Computed values

Formula, System, Theory, Remark, Isotropic ²⁷Al hyperfine coupling a [MHz], Axial ²⁷Al hyperfine coupling b (A∥ = a + 2b) [MHz]
AlN, "C_N–V_N pair, charge +3, spin 1/2, about Cs symmetry, nucleus: Al with 3 N at 1.87 to 1.88 Å and 1 C at 2.08 Å, 2.08 Å from the atom with the most spin, mean of 2 alike", DD-PBE0 on HSE06 geometries, the isotropic part lacks core polarization, 16.3, 11.9
sapphire (Al₂O₃), "Fe_Al, charge -2, spin 3/2, about C3 symmetry, nucleus: Al with 6 O at 1.80 to 2.09 Å, 2.76 Å from the atom with the most spin, mean of 3 alike", DFT-HSE06, the isotropic part lacks core polarization, -0.64, 0.89